DFT results

| formula | space group | system | expt. | theory | result |
|---|---|---|---|---|---|
| SrAs2P | C2/m | - | - | r2SCAN | theoretical density 4.56 g/cm³; decomposition energy (negative if stable) 11 meV/atom; cohesion energy 3.47 eV per atom; electronic density of states at the Fermi level N(EF) 0.01 per eV per atom |
| Pt3Pd2La | P6/mmm | - | - | revTPSS | theoretical density 14.30 g/cm³; electronic density of states at the Fermi level N(EF) 0.73 per eV per atom |
| BeTa6Zr6 | Fd-3m | non-spin-polarized | - | r2SCAN | theoretical density 10.34 g/cm³; cohesion energy 6.53 eV per atom; electronic density of states at the Fermi level N(EF) 1.274 per eV per atom |
| GaPr3O6 | Cmc21 | - | - | r2SCAN | theoretical density 6.36 g/cm³; decomposition energy (negative if stable) -18 meV/atom |
| CaIn2 | P63/mmc | - | - | r2SCAN+rVV10 | theoretical density 5.62 g/cm³; decomposition energy (negative if stable) -116 meV/atom; cohesion energy 3.10 eV per atom; electronic density of states at the Fermi level N(EF) 0.12 per eV per atom |
| Al7W12MoO48 | P1 | - | - | r2SCAN | theoretical density 5.08 g/cm³; decomposition energy (negative if stable) 25 meV/atom; cohesion energy 6.40 eV per atom |
| Ag2CdSiTeS3 | Cm | - | - | r2SCAN+rVV10 | theoretical density 5.07 g/cm³; decomposition energy (negative if stable) 79 meV/atom; cohesion energy 3.47 eV per atom |
| Gd8Ga7AlO24 | P-1 | - | - | r2SCAN | theoretical density 8.05 g/cm³; decomposition energy (negative if stable) 24 meV/atom; cohesion energy 6.11 eV per atom |
| SrTe3O8 | P42/m | - | - | r2SCAN | theoretical density 6.21 g/cm³; decomposition energy (negative if stable) -26 meV/atom; cohesion energy 4.15 eV per atom |
| Al12Sr | I4/mmm | - | - | r2SCAN | theoretical density 2.92 g/cm³; decomposition energy (negative if stable) 50 meV/atom; cohesion energy 3.51 eV per atom; electronic density of states at the Fermi level N(EF) 0.41 per eV per atom |
| BeHg2Te3 | Cc | - | - | r2SCAN+rVV10 | theoretical density 7.35 g/cm³; decomposition energy (negative if stable) 17 meV/atom; cohesion energy 2.39 eV per atom |
| Al2NbTi3C2 | P3m1 | - | - | LDA | theoretical density 4.85 g/cm³; decomposition energy (negative if stable) -8 meV/atom; electronic density of states at the Fermi level N(EF) 0.35 per eV per atom |
| Ca8N | Fm-3m | - | - | r2SCAN | theoretical density 1.73 g/cm³; cohesion energy 2.63 eV per atom; electronic density of states at the Fermi level N(EF) 0.727 per eV per atom |
| Mg7Ag2 | P-3m1 | - | - | r2SCAN | theoretical density 3.53 g/cm³; decomposition energy (negative if stable) 41 meV/atom; cohesion energy 2.05 eV per atom; electronic density of states at the Fermi level N(EF) 0.29 per eV per atom |
| NbScGe | P4/nmm | - | - | PBEsol | theoretical density 6.31 g/cm³; decomposition energy (negative if stable) -4 meV/atom; electronic density of states at the Fermi level N(EF) 1.22 per eV per atom |
| Cu8LaBa15O24 | C2 | - | - | r2SCAN+U | theoretical density 6.30 g/cm³; decomposition energy (negative if stable) 15 meV/atom |
| Tl2S | P-3m1 | - | Tl2S (R-3): density 8.39 g/cm³ (298 K), cohesive energy 2.52 eV per atom (heats of formation) | r2SCAN+rVV10 | theoretical density 8.13 g/cm³; decomposition energy (negative if stable) 18 meV/atom; cohesion energy 3.00 eV per atom; electronic density of states at the Fermi level N(EF) 0.06 per eV per atom |
| MgPo | F-43m | - | MgPo (NiAs type, P63/mmc): density 6.7 g/cm³ (calculated from lattice parameters) | r2SCAN+rVV10 | theoretical density 5.35 g/cm³; decomposition energy (negative if stable) -372 meV/atom; cohesion energy 2.87 eV per atom |
| MgZnO2 | Pna21 | - | - | r2SCAN+rVV10 | theoretical density 4.31 g/cm³; decomposition energy (negative if stable) 63 meV/atom; cohesion energy 4.58 eV per atom |
| Zr2Ca3O7 | Cmc21 | - | - | r2SCAN | theoretical density 4.26 g/cm³; decomposition energy (negative if stable) 24 meV/atom; cohesion energy 6.64 eV per atom |
| Cd4SeS3 | P-43m | - | - | r2SCAN+rVV10 | theoretical density 5.02 g/cm³; decomposition energy (negative if stable) 6 meV/atom; cohesion energy 2.91 eV per atom |
| Sn4RhSr | Cmcm | - | - | r2SCAN+rVV10 | theoretical density 7.49 g/cm³; decomposition energy (negative if stable) 26 meV/atom; cohesion energy 4.11 eV per atom; electronic density of states at the Fermi level N(EF) 0.40 per eV per atom |
| CuY5S4 | C2/m | - | - | r2SCAN | theoretical density 4.89 g/cm³; decomposition energy (negative if stable) 18 meV/atom; cohesion energy 5.49 eV per atom; electronic density of states at the Fermi level N(EF) 0.43 per eV per atom |
| BiSbTeSe2 | R3m | - | - | r2SCAN+rVV10 | theoretical density 6.83 g/cm³; decomposition energy (negative if stable) -3 meV/atom; cohesion energy 2.97 eV per atom |